Computed values

hexagonal La2O3 in P-3m1, #164, Sc_La defect, charge -1, spin 1/2, about Cs symmetry, nucleus: La with 7 O at 2.34 to 2.84 Å, with the most spin by PBEsol on HSE06 geometries (remark: hardly checked against measurements for such a metal; the cell is far too small for this state; the orbital term is left out, and may be large; the isotropic part lacks core polarization) → isotropic part of the ¹³⁹La hyperfine tensor 16.4 MHz, anisotropic ¹³⁹La hyperfine coupling constant b (A∥ = a + 2b) 5.23 MHz